{"compound": "BaFe2Sb2", "space_group": "I4/mmm", "method": "TM", "remark": "not the ground state", "ΔEf [eV atom⁻¹]": -0.25}
{"compound": "Al1 B8 Nb2 Ta1", "space_group": "P6/mmm, hexagonal", "method": "AM05", "ΔEf [eV atom⁻¹]": -0.58}
{"compound": "Cd6 S5 Se1", "space_group": "P31m, trigonal", "method": "MS2", "remark": "doubtful: it includes the strain energy of another functional's geometry", "ΔEf [eV atom⁻¹]": -0.61}
{"compound": "Nb2 Ni1 Ti1", "space_group": "P4mm, tetragonal", "method": "PBEsol", "ΔEf [eV atom⁻¹]": -0.10}
{"compound": "Hf1 Mo3 Nb1", "space_group": "R3m, rhombohedral", "method": "HSE06", "ΔEf [eV atom⁻¹]": -0.08}
{"compound": "Se3 Sn2", "space_group": "R-3m, rhombohedral", "method": "HSE06", "remark": "doubtful: it includes the strain energy of another functional's geometry", "ΔEf [eV atom⁻¹]": -0.35}
{"compound": "CuGe2As3", "space_group": "Cc", "method": "HSE06", "ΔEf [eV atom⁻¹]": -0.08}
{"compound": "ordered ZnSe0.5Te0.5", "space_group": "P-4m2, tetragonal", "method": "PET-OMAD-S (machine-learned potential)", "ΔEf [eV atom⁻¹]": -0.52}
{"compound": "K1 Rb1 S1", "space_group": "P42/mmc, tetragonal", "method": "PBEsol", "ΔEf [eV atom⁻¹]": -1.04}
{"compound": "Bi1 Co1 S1", "space_group": "Pmn21, orthorhombic", "method": "r²SCAN", "ΔEf [eV atom⁻¹]": -0.20}
{"compound": "Cu1 N2 Ta1", "space_group": "R-3m, rhombohedral", "method": "PBEsol", "ΔEf [eV atom⁻¹]": -0.41}
{"compound": "Pd1 Pt1 Sn6 Sr2", "space_group": "Amm2, orthorhombic", "method": "optB86b-vdW", "remark": "doubtful: it includes the strain energy of another functional's geometry", "ΔEf [eV atom⁻¹]": -0.62}
{"compound": "Ba1 Pd1 Te1", "space_group": "P-6m2, hexagonal", "method": "HSE06", "remark": "doubtful: it includes the strain energy of another functional's geometry", "ΔEf [eV atom⁻¹]": -1.46}
{"compound": "Al3 Ga1 Ge4 Pt4", "space_group": "P-43m, cubic", "method": "PET-OMat-S (machine-learned potential)", "ΔEf [eV atom⁻¹]": -0.60}
{"compound": "Ag2 C1 Sc2", "space_group": "R-3m, rhombohedral", "method": "PET-OMat-S (machine-learned potential)", "ΔEf [eV atom⁻¹]": -0.33}
{"compound": "Ca1 Cl2", "space_group": "P42/mnm, tetragonal", "method": "r²SCAN+D3(BJ)", "remark": "doubtful: it includes the strain energy of another functional's geometry", "ΔEf [eV atom⁻¹]": -2.79, "expt.": "Ca1 Cl2 (Pnnm): formation enthalpy = -190 kcal/mol"}
{"compound": "P4 Pd2 Sr1", "space_group": "I4/mmm, tetragonal", "method": "PBEsol", "ΔEf [eV atom⁻¹]": -0.68}
{"compound": "KCuAl2Se4", "space_group": "I-4", "method": "HSE06", "ΔEf [eV atom⁻¹]": -0.91}
{"compound": "Ag1 Al1 S1 Se1", "space_group": "I212121, orthorhombic", "method": "PBEsol", "ΔEf [eV atom⁻¹]": -0.67}
{"compound": "Mo3 Nb1 Ta1 Ti1", "space_group": "Cmm2, orthorhombic", "method": "PET-MAD-S 1.6 (machine-learned potential)", "ΔEf [eV atom⁻¹]": -0.08}
{"compound": "Cs2 H6 Sn1", "space_group": "P-3m1, trigonal", "method": "MACE-MPA-0 (machine-learned potential)", "ΔEf [eV atom⁻¹]": -0.05}
{"compound": "Au1 Ga1 Hf1", "space_group": "F-43m, cubic", "method": "r²SCAN", "ΔEf [eV atom⁻¹]": -0.57}
{"compound": "Ag2 Br3 I1 Na2", "space_group": "P4/mmm, tetragonal", "method": "HSE06", "ΔEf [eV atom⁻¹]": -1.06}
{"compound": "Ru3 Ti4 W1", "space_group": "P4/mmm, tetragonal", "method": "LDA", "ΔEf [eV atom⁻¹]": -0.57}
{"compound": "CuBiHfS4", "space_group": "Imma", "method": "r²SCAN", "ΔEf [eV atom⁻¹]": -0.98}
{"compound": "Cu4 S1 Se7 Si2 Zn2", "space_group": "Pm, monoclinic", "method": "HSE06", "ΔEf [eV atom⁻¹]": -0.57}
{"compound": "As1 Te1", "space_group": "I4/mmm, tetragonal", "method": "r²SCAN", "ΔEf [eV atom⁻¹]": 0.12}
{"compound": "HfMoSe3Te", "space_group": "P3m1", "method": "LDA", "remark": "doubtful: it includes the strain energy of another functional's geometry", "ΔEf [eV atom⁻¹]": -0.73}
{"compound": "Hf1 S3 Te1 Zr1", "space_group": "Cm, monoclinic", "method": "HSE06+D3(BJ)", "ΔEf [eV atom⁻¹]": -1.64}
{"compound": "ordered Mo2Si0.75Ge0.25", "space_group": "P422, tetragonal", "method": "r²SCAN", "ΔEf [eV atom⁻¹]": -0.22}
{"compound": "Cd5 S2 Se2 Te1", "space_group": "R3m, rhombohedral", "method": "HSE06", "ΔEf [eV atom⁻¹]": -0.56}
{"compound": "In4 S1 Sb4 Zn1", "space_group": "R3m, rhombohedral", "method": "AM05", "ΔEf [eV atom⁻¹]": -0.13}